crystal, symmetry, case, theory, remark, result
gaseous Si(vinyl)Cl3, -, name: trichloro(vinyl)silane, ωB97X-D3(BJ), -, center-to-ligand Si-C separation 1.835 Å; center-to-ligand Si-Cl separation 2.033 Å; smallest angle subtended at silicon by its carbon and chlorine neighbours 110 degrees; maximum C–Si–Cl valence angle 111 degrees; smallest angle subtended at silicon by two bonded chlorine atoms 108 degrees; largest Cl–Si–Cl bond angle 109 degrees
gas-phase dissociative electron attachment e⁻ + TaEtCl → TaCl⁻ + C2H5, -, -, CCSD(T)//ωB97X-D3(BJ), not checked against measurements; a ground state's spin is unsure; spin-contaminated, thermodynamic energy threshold E_thr at 0 K 1.99 eV
step Rh(CH2CHCH2)* + O* ⟶ CH2CHCH2O* + Rh* on the Rh(111) slab, -, -, optB88-vdW//rev-vdW-DF2, "the same calculation in rev-vdW-DF2 missed its lab check; the saddle is only one stage's, and another may be higher; DFT didn't follow the whole path", Ea relative to separately adsorbed reactants 1.68 eV
interstitial Rh in amorphous ZrB2, -, "relaxed from the largest voids, mean over sites", DFT (r2SCAN), not checked against measurements; a learned potential made the glass, E_sol (ref. bulk Rh) -0.78 eV
neutral Kr atom interacting with a neutral Ir atom in vacuum, -, "lowest electronic state found, head-on collision, by centre-of-mass energy", scalar-relativistic MP2, "not checked against measurements; lacks spin-orbit coupling, which matters here", distance of closest approach at 1 eV 2.100 Å; distance of closest approach at 3 eV 1.917 Å; distance of closest approach at 10 eV 1.681 Å; distance of closest approach at 30 eV 1.444 Å; distance of closest approach at 100 eV 1.177 Å
bare Mo(110) surface, -, "C atom (in C5MoO5; bonded to O and Mo; one of 2 alike) of the adsorbed product of the step Mo(CO)6 → Mo(CO)5* + CO*, coverage 0.89 per nm²", PBEsol ΔSCF on r2SCAN+rVV10 geometries, "its lab check passed, but had no case like this; the product may have lower forms", binding energy Eb of the carbon 1s level with respect to the Fermi energy after calibration to one experimental line 285.80 eV
gaseous MgHEt, -, name: ethylhydridomagnesium, r2SCAN-D4//ωB97X-D3(BJ), not checked against measurements; the ion is at best metastable, adiabatic electron affinity 0.27 eV; first VDE of the corresponding monoanion 0.66 eV
monoclinic HfO2, P21/c, "interstitial B, charge +3, C1 symmetry, local vibrational mode: the highest of 3", RPBE at r2SCAN's lattice, "its lab check passed, but had no case like this; the structure may be metastable in r2SCAN", wave number within the harmonic approximation 1083 cm-1
Ruddlesden-Popper Ba4Hf3O10, -, "stress-free, space group I4/mmm, the ideal Ruddlesden-Popper cell's axes a ≤ b", PBEsol on r2SCAN+rVV10 geometries, not checked against measurements, average oxygen Born charge along a -2.80 e; mean oxygen dynamical effective charge along the b axis -2.80 e; mean cc component of the Born effective charge tensor of O -2.80 e
"indium zinc oxide (amorphous, 1 In per 1 Zn)", -, "O atom (bonded to 3 In and 1 Zn; to 2 In and 1 Zn without the defect; 3.20 Å from the defect) at interstitial H (charge +1; as a hydroxyl; nearest metals In at 2.5 Å, In at 2.7 Å, In at 2.7 Å, Zn at 2.8 Å and Zn at 2.9 Å)", HSE06 on r2SCAN geometries, such values missed their lab check; a learned potential made the glass; includes a lasting rearrangement of the glass, ¹⁷O quadrupolar coupling constant C_Q 1.22 MHz
bare 4H-SiC(11-20) with adsorbed SiCl4, -, "coverage 0.93 per nm², intact", r2SCAN+rVV10, "at best metastable, as a reacted form is lower in r2SCAN+rVV10", "substrate deformation energy E_def,sub 0.03 eV; distortion energy of the adsorbate, E_dist,ads 0.04 eV; interaction energy of the strained adsorbate and surface in the distortion/interaction analysis -0.72 eV; E_ads,nl (nonlocal dispersion part of the adsorption energy) -0.39 eV; adsorption ΔZPE 0.02 eV; ω_max of the adsorbate (harmonic) 628 cm-1"
Si, Fd-3m, "ordered alloy with C on 1 of 32 Si sites, neutral Si31C cell of symmetry I-43m, in tension along [111], other stresses relaxed", DFT (r2SCAN), -, ε_trans along [1-10] at ε_axial = +12.8% -1.4 %
4H-SiC (P63mc) doped with germanium to 1.3×10²¹ cm⁻³ (2.78% of the carbon sites), -, "periodic array of neutral dopants, site beside 4 Si (quasi-cubic), at the undoped r2SCAN lattice, site symmetry 3m, no spin-orbit coupling", TASK on r2SCAN geometries, "not checked against measurements; another form is close in energy, and other methods may prefer it; the valence band edge is ill-defined", dopant-induced energy shift of the lowest-lying state split from the valence-band edge -0.243 eV; SW of the lowest VBM sublevel 64 %; shift caused by doping in the second lowest of the levels split from the top of the valence band 0.730 eV; spectral weight of the second-lowest sublevel of the split valence band edge 32 %
amorphous InGaZnO4 quenched at 3 K/ps, -, "O atom (bonded to 2 In, 1 Ga and 1 Zn; 3.12 Å from the defect) at an O vacancy holding one H (charge -1; as H on metal; the missing O was bonded to 1 In, 1 Ga and 1 Zn; nearest metals In at 1.7 Å, Ga at 1.8 Å, Zn at 2.1 Å, Zn at 2.8 Å and Ga at 3.1 Å)", HSE06 on r2SCAN geometries, "such values missed their lab check; a learned potential made the glass; metals trap two of the electrons, and in HSE06 such forms are almost never as stable as charge +1", ¹⁷O quadrupolar coupling constant C_Q -2.42 MHz
dissociation of adsorbed WBr3 into WBr2* and Br* on Si-terminated t-WSi2(112) (tetragonal), -, -, rev-vdW-DF2, -, "W–Br distance in the transition state, breaking bond 3.07 Å; ν‡ (magnitude of the imaginary frequency, fixed slab) 47 cm-1; net charge on the adsorbate at the saddle point (Bader partitioning) -1.19 e; ZPE correction to the forward barrier -0.01 eV"
CO(ads) on hex. MoSi2(10-11) (Si-term.), -, -, detailed balance with unit sticking on RPBE//rev-vdW-DF2, the same calculation in rev-vdW-DF2 missed its lab check on binding energies, lg(k_des/s⁻¹) at T = 200 °C 6.4; lg(k_des/s⁻¹) at T = 300 °C 8.0; lg(k_des/s⁻¹) at T = 400 °C 9.1